Be2TeO (Cm)
functional: PBEsol
hole conductivity effective mass (directional harmonic mean): 0.587 m₀
Hill shear modulus: 26.32 GPa
polycrystalline Young's modulus (Hill): 67.63 GPa
highest Gamma-point phonon wavenumber of the calculated cell: 1004 cm^-1
Poisson's ratio (Voigt–Reuss–Hill average): 0.285
aggregate compressional wave velocity VP: 4.614 km s⁻¹

CoAuCu (P3m1)
functional: PBEsol
calculated bandgap energy: 0.00 eV